First-principles data

Crystal & Space group & Case & Method & Calculated band gap [eV] \\
\hline
V9Mo2 & C2/m & - & rev-vdW-DF2 & 0.0 \\
tetragonal LaYBC2 & I4mm, tetragonal & - & WC & 0.0 \\
MnFePtNi3 & P4mm & - & vdW-DF-cx & 0.0 \\
CaYSe2F & P4/nmm & (100) surface, 4.0 Å film & BEEF-vdW & 1.8 \\